{"compound": "amorphous HfO2 with 6.7 OH per nm², then modified (OH replaced by Cl: 1.7 per nm²)", "system": "recoil ejection of HfCl from the surface, kick along the outward normal to the group HfCl as a whole with ligands that it shared with its neighbours, which has 6 Hf-O and 1 Cl-Hf bonds to the surface and whose Hf lies 3.57 Å below the highest atom, 1.19 nm² cell at 0 K, one trajectory after a recoil of 13.71 eV", "method": "r2SCAN molecular dynamics", "remark": "may be off, as the trajectory didn't conserve energy well; a learned potential made the glass", "rise in potential energy 14.8 fs into the simulation [eV]": 2.00, "rise in potential energy 32.8 fs into the simulation [eV]": 4.91, "rise in potential energy 53.8 fs into the simulation [eV]": 6.98, "rise in potential energy 80.8 fs into the simulation [eV]": 8.32, "rise in potential energy 112.3 fs into the simulation [eV]": 9.18, "rise in potential energy 148.3 fs into the simulation [eV]": 9.55}
{"compound": "uncoated TiN(100) substrate", "system": "ordered monolayer of the phosphonic acid C11H23O3P (R-PO(OH)2 → RPO3H* + ½ H2, R = undec-10-enyl), grafting density 3.2 molecules/nm², 2 per simulation cell", "method": "optB88-vdW on rev-vdW-DF2 geometries", "remark": "this kind of calculation missed its lab check; such changes were mostly too negative; noisy by about 0.05 eV", "Φ_coated − Φ_uncoated [eV]": 0.60}
{"compound": "B1 N1", "space_group": "F-43m", "system": "B recoil, T = 0 K, 184 atoms, CN = 4 (N), initial velocity along [-1 0.15 0.55], 46° off the PKA→bonded neighbor vector, impact parameter b = 0.7 Å to N 2.9 Å ahead", "method": "r2SCAN molecular dynamics", "maximum PKA displacement at a recoil energy of 35.7 eV [Å]": 2.11, "maximum PKA displacement at a recoil energy of 42.8 eV [Å]": 2.19, "maximum PKA displacement at a recoil energy of 51.4 eV [Å]": 2.27, "maximum PKA displacement at a recoil energy of 61.6 eV [Å]": 2.36, "maximum PKA displacement at a recoil energy of 74 eV [Å]": 2.69, "maximum PKA displacement at a recoil energy of 88.7 eV [Å]": 3.33}
{"compound": "the reaction H2O2* → OOH* + H* on Mo(110) precovered with 2.3 (EtCp) per nm²", "system": "1.75 nm² cell", "method": "harmonic transition-state theory on rev-vdW-DF2", "remark": "this method missed its lab check on clean surfaces' barriers; an adsorbed state may be short-lived; only an estimate, as no saddle converged; may be too fast, as any rise to the separated fragments isn't counted", "log10 of the forward rate coefficient in s⁻¹ at 200 °C": 13.0, "log10 of the forward rate coefficient in s⁻¹ at 300 °C": 13.1, "log10 of the forward rate coefficient in s⁻¹ at 400 °C": 13.1}
{"compound": "aqueous-phase attack of the H2PO4⁻ ion that cleaves the Si–N bond of Si(NH2)(OH)2-NH2 (a cluster representing silicon nitride)", "system": "plus 3 explicit H2O, etchant conc. 1 M, proceeding associatively", "method": "PBE0-D3(BJ)/SMD//B3LYP-D4", "remark": "this method missed its lab check; ωB97M-V's Si-N barriers are far below those from measured etch rates", "Gibbs free energy of activation ΔG‡ at 25 °C for the greatest climb from the reactants or any previously reached minimum [kJ mol⁻¹]": 27.4, "log10 k (Eyring, per bond, k in s⁻¹, 25 °C, 1 M etchant)": 8.0}
{"compound": "surface reaction Si(CH3)2(CHCH2)* → Si(CH3)(CHCH2)* + CH3* on θ-phase CuAl2(101) (Al/Cu termination)", "method": "harmonic transition-state theory on r2SCAN+rVV10//rev-vdW-DF2", "remark": "the same calculation in rev-vdW-DF2 missed its lab check on barriers", "log10 of the forward rate coefficient in s⁻¹ at 200 °C": 3.1, "log10 of the forward rate coefficient in s⁻¹ at 300 °C": 4.8, "log10 of the forward rate coefficient in s⁻¹ at 400 °C": 6.0}
{"compound": "Al(CH3CH(CH2)CH3) adsorbed on Al-terminated D023-ZrAl3(110)", "method": "r2SCAN+rVV10//rev-vdW-DF2", "remark": "the same calculation in rev-vdW-DF2 missed its lab check", "energy of formation from Al(s), CH4(g) and H2(g) [eV]": 2.31}
{"compound": "the reaction Ru(C2H5)Cp(CO)2* → Ru(cyclo[CCHCHCHCH])(C2H5)(CO)2* + H* on Ru(10-15) precovered with 11.8 H per nm²", "system": "1.69 nm² cell", "method": "harmonic transition-state theory on RPBE//rev-vdW-DF2", "remark": "only an estimate, as no saddle converged; may be too fast, as any rise to the separated fragments isn't counted", "log10 of the unblocked reaction probability per gas-surface encounter at 300 °C (no blocking by the layer)": -18.4}
{"compound": "bare (111)-oriented aluminum surface", "system": "ordered monolayer of the amine C18H39N (R-NH2 → RNH2*, R = octadecyl), grafting density 4.15 molecules/nm², 2 per simulation cell", "method": "rev-vdW-DF2", "count of tail torsion angles in the gauche state [per cell]": 0, "mean count of surface attachment bonds [per molecule]": 1, "average adsorbate–substrate bond length d(N–Al) [Å]": 2.15}
{"compound": "bare tetragonal SrTiO3(001), SrO-ended", "system": "ordered monolayer of the amine C18H39N (R-NH2 → RNH2*, R = octadecyl), grafting density 4.95 molecules/nm², 3 per simulation cell", "method": "BEEF-vdW on rev-vdW-DF2 geometries", "remark": "not checked against measurements", "energy of reaction per attached molecule starting from the unfunctionalised substrate and the gas (negative if downhill) [eV]": -1.64}
{"compound": "2HF-mediated cleavage of the Si–N bond in the SiO_xN_y cluster Si(OSiH3)2(NH2)–NHSiH3 in aqueous solution", "system": "microsolvated by 3 additional H2O, c(preassociated etchant) = 1 mol/L, associative path", "method": "LC-ωPBE-D3(BJ)/SMD//B3LYP-D4", "remark": "this method missed its lab check; probably overstates the barrier, as another protonated group would leave first; rough, as its top isn't a saddle; ωB97M-V's Si-N barriers are far below those from measured etch rates", "Gibbs free energy of activation ΔG‡ at 25 °C for the greatest climb from the reactants or any previously reached minimum [kJ mol⁻¹]": 28.4, "log₁₀(k_TST/s⁻¹) per bond (25 °C, [preassociated etchant] = 1 M)": 7.8}
{"compound": "antipolar o-Hf0.5Zr0.5O2 (Pbca) doped with 6.25 cat.% Al and with Cl on 3.12% of the anion sites", "system": "fully relaxed Hf15Zr15Al2O62Cl2 supercell, one special quasi-random structure", "method": "r2SCAN+rVV10", "ECN of O": 3.3, "average bond distance of O to its bonded neighbors [Å]": 2.116, "ECN of Cl": 2.6, "average bond distance of Cl to its bonded neighbors [Å]": 2.453}
{"compound": "θ-Al2O3", "space_group": "C2/m", "system": "N on O's site next to a vacancy of Al, charge -3, spin 1/2, on the Al site with 4 O at a mean 1.77 Å and the O site with 3 Al at a mean 1.83 Å, about Cs symmetry, nucleus: Al with 6 O at 1.80 to 2.08 Å, part of the defect, 6.52 Å from the atom with the most spin", "method": "DD-PBE0 on HSE06 geometries", "remark": "the isotropic part lacks core polarization", "²⁷Al Fermi contact coupling A_iso [MHz]": 0.00, "b(²⁷Al) = (A_∥ − A_iso)/2 [MHz]": 0.07}
{"compound": "NbI5·HN(CH3)2 adduct preceding gas-phase protolysis to Nb(N(CH3)2)I4 and HI", "system": "spin singlet", "method": "r2SCAN-D4//ωB97X-D3(BJ)", "remark": "not checked against measurements", "ΔH_298 with respect to the isolated reactants [kJ mol⁻¹]": -88.5}
{"compound": "free-standing ZrO2 slab (parent phase: monoclinic P21/c, orientation: (001), cation layers: 6)", "system": "Lu-doped on Zr sites in a 2×1 cell, 2 Lu and 1 O vacancy per 54 Å² cell, bare, dopants in the outermost cation layer", "method": "r2SCAN+rVV10", "remark": "not checked against measurements", "average effective coordination number of Lu": 4.55, "mean Lu–ligand bond length [Å]": 2.144, "average net Bader charge per Lu atom [e]": 2.08, "minimum Lu–Lu separation [Å]": 4.12, "d_min(Lu–V_O) [Å]": 2.41, "average bond vector change in regions remote from the dopants [Å]": 0.06}
{"compound": "Bi1 Sb1 Te3", "space_group": "P2/m", "system": "rhenium atom occupying a bismuth lattice site, chemically ordered alloy", "method": "r2SCAN+rVV10", "Bader charge on Re for defect charge state q = +1 [e]": 0.55, "Bader charge on Re for defect charge state q = 0 [e]": 0.44, "Bader charge on Re for defect charge state q = -1 [e]": 0.34}